- RbNi₄(PO₄)₃ [Pnnm, No. 58]: r2SCAN+U effective density of states for holes at room temperature 1.5e+20 per cm³, spacing between the uppermost valence band and the next one of like spin 0.00 eV, energy separation between the spin-up and spin-down valence-band maxima 0.36 eV
- CsHg₂MnBr₈ [P1̄, No. 2]: r2SCAN+U+rVV10 effective density of states for holes at room temperature 5.8e+19 per cm³, spacing between the uppermost valence band and the next one of like spin 0.11 eV, energy separation between the spin-up and spin-down valence-band maxima 0.21 eV
- Cs₂UBr₄F₂ [C2/m, No. 12]: r2SCAN+U effective density of states for holes at room temperature 1.4e+20 per cm³, spacing between the uppermost valence band and the next one of like spin 0.19 eV, energy separation between the spin-up and spin-down valence-band maxima 1.08 eV
- NaAuNpSe₃ [Cmcm, No. 63]: r2SCAN+rVV10 effective density of states for holes at room temperature 4.4e+19 per cm³, spacing between the uppermost valence band and the next one of like spin 0.14 eV, energy separation between the spin-up and spin-down valence-band maxima 0.07 eV
- CuMg₃₀NiO₃₂ [P4/mmm, No. 123]: r2SCAN+U effective density of states for holes at room temperature 2.5e+20 per cm³, spacing between the uppermost valence band and the next one of like spin 0.97 eV, energy separation between the spin-up and spin-down valence-band maxima 0.01 eV
- Al2AmTe4 [P4/nbm]: r2SCAN+rVV10 effective density of states for holes at room temperature 1.7e+20 per cm³, spacing between the uppermost valence band and the next one of like spin 0.00 eV, energy separation between the spin-up and spin-down valence-band maxima 1.41 eV
- Fr2US3 [C2/m]: r2SCAN+rVV10 effective density of states for holes at room temperature 4.8e+20 per cm³, spacing between the uppermost valence band and the next one of like spin 0.00 eV, energy separation between the spin-up and spin-down valence-band maxima 1.11 eV
- NaLiPuO₃ [P2₁/m, No. 11]: r2SCAN effective density of states for holes at room temperature 3e+20 per cm³, spacing between the uppermost valence band and the next one of like spin 0.19 eV, energy separation between the spin-up and spin-down valence-band maxima 2.09 eV
- aragonite-type EuCO₃: r2SCAN effective density of states for holes at room temperature 2.5e+21 per cm³, spacing between the uppermost valence band and the next one of like spin 0.00 eV
- KLi2PbF8 [P-1]: r2SCAN effective density of states for holes at room temperature 1.4e+21 per cm³, spacing between the uppermost valence band and the next one of like spin 0.23 eV, energy separation between the spin-up and spin-down valence-band maxima 0.40 eV
- Rb₂U₃SnS₈ [R3m, No. 160]: r2SCAN+rVV10 effective density of states for holes at room temperature 5.4e+20 per cm³, spacing between the uppermost valence band and the next one of like spin 0.00 eV, energy separation between the spin-up and spin-down valence-band maxima 1.24 eV
- pyrochlore Yb₂Ti₂O₇: r2SCAN effective density of states for holes at room temperature 1.4e+20 per cm³, spacing between the uppermost valence band and the next one of like spin 0.00 eV, energy separation between the spin-up and spin-down valence-band maxima 0.22 eV
- MnV₂O₆ [C2/c, No. 15]: r2SCAN+U effective density of states for holes at room temperature 2e+20 per cm³, spacing between the uppermost valence band and the next one of like spin 0.01 eV, energy separation between the spin-up and spin-down valence-band maxima 1.59 eV
- GdGaGe₂O₇ [P2₁/c, No. 14]: r2SCAN effective density of states for holes at room temperature 4.1e+20 per cm³, spacing between the uppermost valence band and the next one of like spin 0.00 eV, energy separation between the spin-up and spin-down valence-band maxima 0.02 eV
- Gd₂(CO₃)₃ [I2₁3, No. 199]: r2SCAN effective density of states for holes at room temperature 1.3e+21 per cm³, spacing between the uppermost valence band and the next one of like spin 0.00 eV, energy separation between the spin-up and spin-down valence-band maxima 0.01 eV
- CsAgNpS₃ [Cmcm, No. 63]: r2SCAN+rVV10 effective density of states for holes at room temperature 2.4e+20 per cm³, spacing between the uppermost valence band and the next one of like spin 0.00 eV, energy separation between the spin-up and spin-down valence-band maxima 0.36 eV
- Li6CaAmO6 [P-31c]: r2SCAN effective density of states for holes at room temperature 1.2e+20 per cm³, spacing between the uppermost valence band and the next one of like spin 0.24 eV, energy separation between the spin-up and spin-down valence-band maxima 1.82 eV
- Cs₂U(PO₄)₂ [P3̄m1, No. 164]: r2SCAN+U effective density of states for holes at room temperature 2.9e+20 per cm³, spacing between the uppermost valence band and the next one of like spin 0.23 eV, energy separation between the spin-up and spin-down valence-band maxima 2.01 eV
- Cs₂CrSe₂S [C2/c, No. 15]: r2SCAN+rVV10 effective density of states for holes at room temperature 2e+20 per cm³, spacing between the uppermost valence band and the next one of like spin 0.10 eV, energy separation between the spin-up and spin-down valence-band maxima 0.27 eV
- Na2TiVO5 [Cmc21]: r2SCAN+U effective density of states for holes at room temperature 7.2e+20 per cm³, spacing between the uppermost valence band and the next one of like spin 0.00 eV, energy separation between the spin-up and spin-down valence-band maxima 1.56 eV
- Lu₃U₂O₁₀ [C2/m, No. 12]: r2SCAN+U effective density of states for holes at room temperature 1e+21 per cm³, spacing between the uppermost valence band and the next one of like spin 1.03 eV, energy separation between the spin-up and spin-down valence-band maxima 1.02 eV
- PbUCl₆ [P3̄1c, No. 163]: r2SCAN+U effective density of states for holes at room temperature 2.4e+20 per cm³, spacing between the uppermost valence band and the next one of like spin 0.00 eV, energy separation between the spin-up and spin-down valence-band maxima 0.75 eV
- Ag₂MnPuO₆ [R3̄, No. 148]: r2SCAN effective density of states for holes at room temperature 4.5e+20 per cm³, spacing between the uppermost valence band and the next one of like spin 0.11 eV, energy separation between the spin-up and spin-down valence-band maxima 0.39 eV
- Ca₂Cr₂O₇ [P1̄, No. 2]: r2SCAN+U effective density of states for holes at room temperature 1.2e+20 per cm³, spacing between the uppermost valence band and the next one of like spin 0.01 eV, energy separation between the spin-up and spin-down valence-band maxima 2.14 eV
- CsTiSnBr₆ [C2, No. 5]: r2SCAN+U+rVV10 effective density of states for holes at room temperature 4e+20 per cm³, spacing between the uppermost valence band and the next one of like spin 0.29 eV, energy separation between the spin-up and spin-down valence-band maxima 0.24 eV
- SrNi₃Ti₄O₁₂ [Im3̄, No. 204]: r2SCAN+U effective density of states for holes at room temperature 5.5e+19 per cm³, spacing between the uppermost valence band and the next one of like spin 0.00 eV, energy separation between the spin-up and spin-down valence-band maxima 0.80 eV
- Ag2F5 [P-1]: r2SCAN effective density of states for holes at room temperature 7.6e+19 per cm³, spacing between the uppermost valence band and the next one of like spin 0.13 eV, energy separation between the spin-up and spin-down valence-band maxima 0.12 eV
- VMoSe₄ [P6̄m2, No. 187]: r2SCAN+rVV10 effective density of states for holes at room temperature 3.5e+19 per cm³, spacing between the uppermost valence band and the next one of like spin 0.27 eV, energy separation between the spin-up and spin-down valence-band maxima 0.01 eV
- MgMn₃CrO₈ [C2/m, No. 12]: r2SCAN+U effective density of states for holes at room temperature 6e+19 per cm³, spacing between the uppermost valence band and the next one of like spin 1.66 eV, energy separation between the spin-up and spin-down valence-band maxima 1.37 eV
- Li₃TiF₈ [Cmcm, No. 63]: r2SCAN effective density of states for holes at room temperature 3.7e+20 per cm³, spacing between the uppermost valence band and the next one of like spin 0.06 eV, energy separation between the spin-up and spin-down valence-band maxima 0.05 eV
- InTiSnCl₆ [C2, No. 5]: r2SCAN+U+rVV10 effective density of states for holes at room temperature 5.5e+19 per cm³, spacing between the uppermost valence band and the next one of like spin 0.89 eV, energy separation between the spin-up and spin-down valence-band maxima 0.55 eV
- Mn₃O₄F₂ [P1, No. 1]: r2SCAN+U effective density of states for holes at room temperature 2.7e+20 per cm³, spacing between the uppermost valence band and the next one of like spin 0.24 eV, energy separation between the spin-up and spin-down valence-band maxima 0.51 eV